DFT (r2SCAN) run on A15 Nb3Pt in Pm-3n, cubic finished: B0 = 216 GPa